Within r²SCAN, Mg3Hg4Se7 (R3m) (R3m atomic arrangement with 14% mixed pairs) is found to have a volume per atom of 28 Å3/atom.
PNS2Cl6 (Immm) was studied in rev-vdW-DF2, where its volume per atom equals 23 Å3/atom.